Simulation summary

- intermediate of the gas-phase ligand exchange HfCl4 + Al(N(CH3)2)3 → Hf(N(CH3)2)Cl3 + Al(N(CH3)2)2Cl, spin multiplicity 1, containing both the breaking and the forming bonds: r2SCAN-D4//ωB97X-D3(BJ) (remark: not checked against measurements) enthalpy at 298 K relative to the separated reactants -178.3 kJ/mol
- an intermediate of the gas-phase oxidative addition Ir(acac)(CO) + CH4 → IrH(acac)(CH3)(CO), singlet, with both the old and the new bonds; acac: acetylacetonate: PBE0-D3(BJ)//ωB97X-D3(BJ) (remark: not checked against measurements) enthalpy at 298 K relative to the separated reactants -86.7 kJ/mol
- reactant complex of the gas-phase reaction Hf(N(CH3)2)3Cp + SiH3NHSiH3 → Hf(N(SiH3)2)(N(CH3)2)3 + CpH, singlet; second reactant: a molecular model of an imide bridge; surface modeled: silicon nitride: PW6B95-D3(BJ)//ωB97X-D3(BJ) (remark: not checked against measurements) enthalpy at 298 K relative to the separated reactants -34.4 kJ/mol
- the product complex of the gas-phase reaction Zr(N(CH3)2)4 + HOSiH2OSiH2OH → Zr(OSiH2OSiH2OH)(N(CH3)2)3 + HN(CH3)2, singlet; second reactant: a molecular model of a pair of neighbouring silanols; surface modeled: silica: r2SCAN-D4//ωB97X-D3(BJ) (remark: not checked against measurements) enthalpy at 298 K relative to the separated reactants -193.8 kJ/mol
- product complex of the gas-phase reaction Ru(cyclo[CHCHCHCHN])(EtCp) + SiH(NH2)3 → RuH(cyclo[CHCHCHCHN]) + Si(NH2)3(cyclo[C(CH2CH3)CHCHCHCH]), singlet; second reactant: a molecular model of a hydride on nitride; surface modeled: silicon nitride: PBE0-D3(BJ)//ωB97X-D3(BJ) (remark: not checked against measurements) enthalpy at 298 K relative to the separated reactants 85.3 kJ/mol
- product complex for the gas-phase ligand-exchange reaction InCl3 + Al(CH3)3 → In(CH3)Cl2 + Al(CH3)2Cl, singlet state: r2SCAN-D4//ωB97X-D3(BJ) (remark: not checked against measurements) enthalpy at 298 K relative to the separated reactants -199.7 kJ/mol
- product complex of the gas-phase protolysis Cu(Me-amd) + HI → CuI + HMe-amd, singlet; HMe-amd: N,N'-dimethylacetamidine, Me-amd: N,N'-dimethylacetamidinate: PW6B95-D3(BJ)//ωB97X-D3(BJ) (remark: not checked against measurements) enthalpy at 298 K relative to the separated reactants -299.1 kJ/mol
- product complex of the gas-phase ligand exchange NbF5 + Al(N(CH3)2)3 → Nb(N(CH3)2)F4 + Al(N(CH3)2)2F, singlet state: PBE0-D3(BJ)//ωB97X-D3(BJ) (remark: not checked against measurements) enthalpy at 298 K relative to the separated reactants -228.4 kJ/mol
- the reactant complex of the gas-phase oxidative addition PtCl2(CO)2 + CH3OH → PtH(CH3O)Cl2(CO)2, singlet: PW6B95-D3(BJ)//ωB97X-D3(BJ) (remark: not checked against measurements) enthalpy at 298 K relative to the separated reactants -22.9 kJ/mol
- reactant complex for gas-phase abstraction from TaCl5 by CH3 to give TaCl4 and CH3Cl, S = 1/2: r2SCAN-D4//ωB97X-D3(BJ) (remark: not checked against measurements; strong spin-orbit coupling is left out) enthalpy at 298 K relative to the separated reactants -20.3 kJ/mol
- reactant complex for MoCl5 + cyclo[OSiH2OSiH2OSiH2] → Mo(OSiH2OSiH2OSiH2Cl)Cl4 in the gas phase, doublet; second reactant: a molecular model of a siloxane ring of three Si; surface modeled: silica: PW6B95-D3(BJ)//ωB97X-D3(BJ) (remark: not checked against measurements) enthalpy at 298 K relative to the separated reactants -46.8 kJ/mol
- reactant complex of the gas-phase abstraction Ru(C2H5)Cp(CO)2 + CH3 → Ru(C2H4)Cp(CO)2 + CH4, S = 1/2: PW6B95-D3(BJ)//ωB97X-D3(BJ) (remark: not checked against measurements) enthalpy at 298 K relative to the separated reactants -2.5 kJ/mol
- product complex for the gas-phase ligand-exchange reaction TaCl5 + Al(C2H5)3 → Ta(C2H5)Cl4 + Al(C2H5)2Cl, singlet state: ωB97M-V//ωB97X-D3(BJ) (remark: not checked against measurements) enthalpy at 298 K relative to the separated reactants -132.4 kJ/mol
- reactant complex of the gas-phase oxidative addition Rh(acac) + SiH2Cl2 → Rh(SiH2Cl)(acac)Cl, triplet; acac: acetylacetonate: PW6B95-D3(BJ)//ωB97X-D3(BJ) (remark: not checked against measurements; a ground state's spin is unsure) enthalpy at 298 K relative to the separated reactants -120.3 kJ/mol
- gas-phase ligand-exchange intermediate (reactants AlF3 + BCl3, products AlClF2 + BCl2F), spin multiplicity 1, containing both the breaking and the forming bonds: ωB97M-V//ωB97X-D3(BJ) (remark: not checked against measurements) enthalpy at 298 K relative to the separated reactants -71.0 kJ/mol
- pre-reactive complex for the protonolysis reaction SiHCl3 + HN(CH3)2 → SiCl3N(CH3)2 + H2 in the gas phase, singlet state: ωB97M-V//ωB97X-D3(BJ) (remark: not checked against measurements) enthalpy at 298 K relative to the separated reactants -30.3 kJ/mol
- product complex for CH3CH2OH + Si(OCH3)(OSiH3)3 → CH3OH + Si(OSiH3)3(OCH2CH3) in the gas phase, singlet; second reactant: a molecular model of a methoxy group; surface modeled: silica: PBE0-D3(BJ)//ωB97X-D3(BJ) (remark: not checked against measurements) enthalpy at 298 K relative to the separated reactants -30.5 kJ/mol
- the reactant complex of the gas-phase protolysis TaCl5 + CH3OH → Ta(CH3O)Cl4 + HCl, singlet: PBE0-D3(BJ)//ωB97X-D3(BJ) (remark: not checked against measurements) enthalpy at 298 K relative to the separated reactants -81.4 kJ/mol
- gas-phase ligand-exchange intermediate (reactants WO2Cl2 + BH3, products WH(O)2Cl + BH2Cl), spin multiplicity 1, containing both the breaking and the forming bonds: r2SCAN-D4//ωB97X-D3(BJ) (remark: not checked against measurements) enthalpy at 298 K relative to the separated reactants -51.0 kJ/mol
- the product complex of the gas-phase silylation Ir(CH2CHCH2)(CO)3 + SiH4 → Ir(SiH3)(CO)3 + CH3CHCH2, singlet: PBE0-D3(BJ)//ωB97X-D3(BJ) (remark: not checked against measurements) enthalpy at 298 K relative to the separated reactants -111.3 kJ/mol
- pre-reaction complex of the gas-phase ligand exchange TaF5 + SiH2I2 → TaF4I + SiH2FI, singlet state: r2SCAN-D4//ωB97X-D3(BJ) (remark: not checked against measurements) enthalpy at 298 K relative to the separated reactants -24.3 kJ/mol
- product complex of the gas-phase protolysis RhCp(CO)2 + N2H4 → Rh(NH2NH)(CO)2 + CpH, singlet state: PBE0-D3(BJ)//ωB97X-D3(BJ) (remark: not checked against measurements) enthalpy at 298 K relative to the separated reactants 59.1 kJ/mol
- intermediate of the gas-phase reaction Al(CH3CH(CH3)O)(CH3)2 + Si(OCH3)(OSiH3)3 → Al(CH3O)(CH3)2 + Si(OSiH3)3(OCH(CH3)2), singlet, with both the old and the new bonds; second reactant: a molecular model of a methoxy group; surface modeled: silica: PBE0-D3(BJ)//ωB97X-D3(BJ) (remark: not checked against measurements) enthalpy at 298 K relative to the separated reactants -114.1 kJ/mol
- pre-reaction complex of the gas-phase ligand exchange TaI5 + AlH3 → TaHI4 + AlH2I, singlet state: PBE0-D3(BJ)//ωB97X-D3(BJ) (remark: not checked against measurements) enthalpy at 298 K relative to the separated reactants -45.3 kJ/mol
- reactant complex of the gas-phase reaction Hf(CH3O)3Cp + Si(OH)(NH2)3 → Hf(OSi(NH2)3)(CH3O)3 + CpH, singlet; second reactant: a molecular model of a silanol on nitride; surface modeled: silicon nitride: PW6B95-D3(BJ)//ωB97X-D3(BJ) (remark: not checked against measurements) enthalpy at 298 K relative to the separated reactants -64.7 kJ/mol
- reactant complex (RC) of the silylation RhCl(PF3)2(g) + SiH2Cl2(g) → Rh(SiHCl2)(PF3)2(g) + HCl(g), singlet state: r2SCAN-D4//ωB97X-D3(BJ) (remark: not checked against measurements) enthalpy at 298 K relative to the separated reactants -88.8 kJ/mol
- gas-phase ligand-exchange intermediate (reactants ScBr3 + AlH(CH3)2, products ScHBr2 + Al(CH3)2Br), spin multiplicity 1, containing both the breaking and the forming bonds: PW6B95-D3(BJ)//ωB97X-D3(BJ) (remark: not checked against measurements) enthalpy at 298 K relative to the separated reactants -155.1 kJ/mol
- gas-phase ligand-exchange intermediate (reactants TaBr5 + AlH3, products TaHBr4 + AlH2Br), spin multiplicity 1, containing both the breaking and the forming bonds: PBE0-D3(BJ)//ωB97X-D3(BJ) (remark: not checked against measurements) enthalpy at 298 K relative to the separated reactants -135.8 kJ/mol
- gas-phase oxidative-addition intermediate (reactants CuCl + SiH4, product CuH(SiH3)Cl), spin multiplicity 1, containing both the breaking and the forming bonds: PBE0-D3(BJ)//ωB97X-D3(BJ) (remark: not checked against measurements) enthalpy at 298 K relative to the separated reactants -95.1 kJ/mol
- intermediate of the gas-phase silylation Rh(hfac)(CO)2 + Si2H6 → Rh(SiH3)(CO)2 + SiH3OC(CF3)(CHC(CF3)(O)), singlet, whose only reacting bonds are the old Rh-O and the new Rh-Si; hfac: hexafluoroacetylacetonate: PW6B95-D3(BJ)//ωB97X-D3(BJ) (remark: not checked against measurements) enthalpy at 298 K relative to the separated reactants -31.1 kJ/mol
- the reactant complex of the gas-phase ligand exchange Al(CH3)2Cl + BH3 → AlH(CH3)2 + BH2Cl, singlet: PBE0-D3(BJ)//ωB97X-D3(BJ) (remark: not checked against measurements) enthalpy at 298 K relative to the separated reactants -139.3 kJ/mol
- product complex for the gas-phase ligand-exchange reaction SiH2I2 + Al(C2H5)3 → SiHI2CH2CH3 + AlH(C2H5)2, singlet state: PBE0-D3(BJ)//ωB97X-D3(BJ) (remark: not checked against measurements) enthalpy at 298 K relative to the separated reactants -68.9 kJ/mol